Calculated properties

* orthorhombic LaFe$_2$AlO$_6$ in Imm2: CHGNet 0.3.0 (machine-learned potential) G$_{Hill}$ 44.89 GPa, isotropic Young's modulus in the Voigt–Reuss–Hill (VRH) scheme 122.9 GPa, ν$_{VRH}$ 0.369, aggregate compressional wave velocity V$_P$ 6.270 km s⁻¹, polycrystalline shear wave velocity 2.860 km s⁻¹, Debye temperature from elastic constants 427.7 K
* orthorhombic yttrium tantalate (YTaO$_4$) in Pmn2$_1$, (100)-oriented surface, 8.9 Å thin film: hybrid DFT (HSE06) ionization potential 6.07 eV